Relaxed structures from a DFT study of these cases:
- a regular C-C bond with added Cl near the interface of SiO2 on the polar faces of 4H-SiC (model 4)
- a regular C-C bond near the interface of SiO2 on the polar faces of 4H-SiC (model 4)

They can include metastable forms and reference structures, such as a clean host or a free molecule. Learned potentials proposed many of the starting structures, and made any amorphous part.

A periodic cell (C92H8O62Si118), relaxed in r2SCAN:
280
Lattice="11.0972 0 0 -0.4268 11.089 0 -0.2095 -0.4619 25.8273" pbc="T T T"
C 10.213 9.212 0.548
C 8.884 4.118 0.638
C 1.645 0.391 0.704
C 9.738 1.12 0.712
C 6.712 1.914 0.682
C 0.761 3.327 0.705
C 7.176 9.961 0.676
C 4.18 10.663 0.735
C 3.769 2.572 0.823
C 5.921 4.713 0.805
C 2.947 5.531 0.772
C -0.043 6.277 0.755
C 8.046 7.029 0.783
C 5.071 7.734 0.819
C 2.182 8.558 0.759
Si 6.315 0.149 1.25
Si 0.351 1.605 1.339
Si 8.451 2.369 1.292
Si 2.479 3.815 1.35
Si 10.593 4.567 1.335
Si 1.68 6.785 1.299
Si 9.77 7.518 1.303
Si 0.804 9.744 1.304
Si 8.92 10.456 1.251
Si 3.349 0.839 1.37
Si 7.628 5.302 1.367
Si 4.645 6.004 1.357
Si 6.771 8.236 1.375
Si 5.445 3.054 1.511
Si 3.842 8.968 1.508
C 6.351 0.126 3.19
C 0.365 1.597 3.229
C 8.472 2.348 3.206
C 2.491 3.811 3.25
C 10.604 4.556 3.23
C 1.664 6.788 3.214
C 9.766 7.522 3.212
C 0.796 9.723 3.209
C 8.913 10.459 3.176
C 3.356 0.844 3.26
C 5.478 3.058 3.344
C 7.626 5.292 3.257
C 4.657 6.015 3.259
C 6.777 8.254 3.26
C 3.811 8.984 3.342
Si 9.751 1.102 3.835
Si -0.052 6.289 3.842
Si 10.185 9.237 3.844
Si 7.204 9.984 3.842
Si 1.643 0.36 3.861
Si 6.782 1.831 3.88
Si 3.76 2.571 3.905
Si 0.784 3.323 3.864
Si 8.905 4.06 3.868
Si 5.927 4.797 3.905
Si 2.933 5.54 3.859
Si 8.063 7.023 3.868
Si 5.087 7.741 3.909
Si 2.077 8.496 3.877
Si 4.231 10.724 3.889
C 9.753 1.101 5.736
C 0.787 3.319 5.749
C 2.932 5.541 5.747
C -0.056 6.282 5.737
C 10.184 9.241 5.738
C 7.202 9.983 5.742
C 1.647 0.363 5.75
C 6.782 1.835 5.769
C 3.777 2.575 5.779
C 8.907 4.054 5.757
C 5.928 4.798 5.78
C 8.057 7.018 5.757
C 5.076 7.752 5.782
C 2.073 8.5 5.76
C 4.225 10.722 5.771
Si 8.057 0.608 6.399
Si 5.072 1.35 6.409
Si 2.067 2.093 6.39
Si 10.183 2.822 6.391
Si 7.207 3.562 6.405
Si 4.212 4.306 6.387
Si 1.221 5.046 6.371
Si 9.335 5.782 6.381
Si 6.35 6.522 6.405
Si 3.359 7.264 6.388
Si 0.365 8.007 6.381
Si 8.478 8.748 6.379
Si 5.502 9.486 6.401
Si 2.509 10.227 6.387
Si 10.608 10.965 6.378
C -0.059 -0.117 8.274
C 8.055 0.609 8.299
C 5.074 1.346 8.303
C 2.072 2.101 8.277
C 10.184 2.82 8.297
C 7.208 3.562 8.303
C 4.216 4.301 8.267
C 1.222 5.045 8.258
C 9.33 5.78 8.274
C 6.338 6.522 8.29
C 3.359 7.263 8.276
C 0.364 8.008 8.277
C 8.474 8.747 8.275
C 5.5 9.486 8.302
C 2.511 10.229 8.28
Si 1.655 0.38 8.891
Si 9.754 1.095 8.936
Si 6.779 1.841 8.939
Si 3.787 2.581 8.895
Si 0.792 3.333 8.914
Si 8.917 4.059 8.932
Si 5.917 4.791 8.909
Si 2.934 5.527 8.879
Si -0.057 6.27 8.884
Si 8.043 7.015 8.891
Si 5.061 7.761 8.918
Si 2.082 8.499 8.893
Si 10.18 9.251 8.894
Si 7.208 9.978 8.935
Si 4.214 10.71 8.936
C 2.938 5.513 10.747
C 1.661 0.392 10.762
C 9.748 1.092 10.845
C 6.78 1.843 10.837
C 3.791 2.575 10.767
C 0.791 3.34 10.812
C 8.921 4.064 10.838
C 5.909 4.785 10.793
C -0.052 6.269 10.759
C 8.037 7.013 10.761
C 5.056 7.764 10.813
C 2.082 8.495 10.771
C 10.185 9.256 10.774
C 7.209 9.98 10.839
C 4.212 10.704 10.844
Si 9.761 7.512 11.332
Si 3.366 0.88 11.434
Si 0.367 1.607 11.413
Si 5.47 3.059 11.443
Si 2.523 3.787 11.414
Si 7.611 5.287 11.416
Si 4.625 6.026 11.396
Si 1.666 6.749 11.355
Si 6.775 8.251 11.432
Si 0.81 9.755 11.361
Si 6.352 0.119 11.481
Si 8.484 2.344 11.49
Si 10.626 4.582 11.494
Si 3.761 8.975 11.482
Si 8.914 10.446 11.517
C 1.701 6.697 13.198
C 9.754 7.51 13.15
C 0.851 9.802 13.205
C 0.352 1.612 13.272
C 2.635 3.669 13.316
C 7.572 5.274 13.3
C 4.604 6.029 13.267
C 6.782 8.243 13.324
C 6.35 0.121 13.382
C 3.403 1.03 13.353
C 8.466 2.357 13.414
C 5.316 3.012 13.362
C 10.653 4.606 13.503
C 3.74 8.976 13.461
C 8.921 10.415 13.55
C 3.779 2.576 13.785
Si 8.102 7.014 13.826
Si 1.67 0.421 13.873
Si 5.817 4.773 13.897
Si 2.936 5.462 13.876
Si 0.006 6.478 13.94
Si 5.091 7.706 13.934
Si 1.906 8.426 13.934
Si 10.353 9.105 13.946
Si 9.781 1.109 14.007
Si 6.733 1.86 14.009
Si 0.864 3.286 13.966
Si 8.866 4.111 14.024
Si 4.19 10.757 13.976
Si 7.137 9.937 14.067
H 3.762 2.591 14.878
C 0.386 8.013 15.158
O 8.428 6.974 15.44
O 1.497 0.447 15.522
O 5.647 4.89 15.527
O 2.81 5.434 15.508
O 10.055 1.217 15.641
O 6.919 1.917 15.64
O 0.89 3.023 15.612
O 8.601 4.343 15.649
O 5.364 7.495 15.551
O 4.244 10.682 15.621
O 6.754 9.856 15.694
Si 0.471 1.542 16.18
H 0.388 8.07 16.239
Si 8.447 5.738 16.494
Si 5.599 6.196 16.511
Si 5.44 10.209 16.618
Si 2.884 5.493 17.118
Si 6.71 1.846 17.237
O 7.034 6.011 17.3
O 9.773 5.735 17.406
O 1.431 6.102 17.53
O 4.294 6.259 17.477
O 6.251 0.35 17.584
O 5.494 2.851 17.571
O 0.572 1.462 17.768
O 4.849 9.188 17.754
O 3.172 4.104 17.9
O 8.002 2.044 18.209
Si -0.035 6.208 18.236
O -0.367 7.764 18.572
Si 4.449 3.428 18.652
O 10.485 10.385 19.135
Si 0.231 0.876 19.23
Si 4.57 9.612 19.309
O 3.931 -0.267 19.465
O 3.734 2.285 19.495
O 0.039 5.239 19.553
Si -0.027 8.955 19.613
O 5.382 4.312 19.667
O 1.576 9.008 19.743
O 10.106 1.781 19.81
Si 8.487 1.976 19.772
O 5.956 9.975 19.999
O 1.576 0.93 20.133
Si 3.196 0.964 20.2
O 2.242 6.467 20.226
O 4.019 8.358 20.183
O 7.913 3.382 20.387
Si 2.518 8.021 20.615
O 7.935 0.762 20.711
Si 6.428 3.89 20.848
Si 1.079 5.453 20.757
O 8.26 9.284 20.933
O 10.579 8.489 21.087
Si 7.061 10.343 21.075
O 1.809 4.154 21.4
O 5.794 2.598 21.581
O 8.57 6.752 21.715
O 3.64 1.077 21.766
Si 9.153 8.261 21.794
O 6.533 5.142 21.864
O 0.39 6.175 22.033
O 2.136 8.215 22.195
Si 4.569 2.16 22.517
O 6.55 10.075 22.596
Si 7.484 6.105 22.739
Si 2.445 4.374 22.897
O 3.786 3.511 22.952
Si 1.387 7.026 23.024
O 2.614 5.956 23.293
O 6.633 7.378 23.367
O 9.185 8.562 23.401
Si 6.247 8.947 23.726
O 5.206 1.54 23.881
O 8.234 5.173 23.879
O 4.639 9.033 23.943
O 7.654 2.547 24.041
O 2.968 -0.346 24.138
O 0.999 1.436 24.103
O 10.121 3.254 24.086
O 1.47 3.934 24.083
O -0.023 10.064 24.069
O 0.331 7.471 24.171
Si 10.373 8.682 24.51
Si 8.652 3.731 24.57
Si 1.472 0.006 24.675
Si 0.473 2.848 24.687
Si 6.273 2.275 24.856
Si 3.466 9.625 24.871
O 7.04 9.464 25.047
O 5.743 3.836 25.213
O 2.455 8.328 25.196
H 9.535 0.669 25.439
H 2.774 5.079 25.509
H -0.256 5.798 25.487
H 7.798 6.567 25.519
H 3.624 2.122 25.557
H 4.802 7.278 25.554
